Simulation summary

We ran RPBE//rev-vdW-DF2 on the reaction AlH3(N(CH3)3)* → AlH3* + N(CH3)3* on Al-terminated RuAl(100) precovered with 3.1 (Cp) per nm² (1.61 nm² cell) (remark: no saddle, and the path may rise further) and found that its energy of the proposed path's top relative to the gas-phase reactant is 0.50 eV.
We ran r²SCAN+rVV10//rev-vdW-DF2 on the Nb(CH₃)₃Cl₂* → Nb(CH₃)₃Cl* + Cl* step on Si-terminated NbSi₂(101̄2) at a CH₃ precoverage of 6.5 nm⁻² (1.53 nm² cell) (remark: the same calculation in rev-vdW-DF2 missed its lab check on clean surfaces' barriers; the barrier may be far too high, as the path may not begin at the reactant's lowest pose; the surface itself rearranges; the layer rearranges into a higher form than its reference, and a lower one may exist; may include a further rebuilding of the surface; no saddle was found on the path) and found that its energy of the proposed path's top relative to the gas-phase reactant is 1.35 eV.
When the surface reaction SiH₂I₂_ads → SiH₂I_ads + I_ads on single-crystal Mo(110) is calculated with RPBE//rev-vdW-DF2 (remark: it probably has a faster way to split; no saddle, as the path falls straight to the products; a reactant or product has no intact minimum; further bonds break past the saddle), the energy of the proposed path's top relative to the gas-phase reactant is -0.10 eV.
We ran rev-vdW-DF2 on the reaction I2* → 2 I* on Mo/Si-terminated tetragonal MoSi2(110) (remark: this method missed its lab check; no saddle, as the path falls straight to the products; a reactant or product has no intact minimum) and found that its energy of the proposed path's top relative to the gas-phase reactant is -1.57 eV.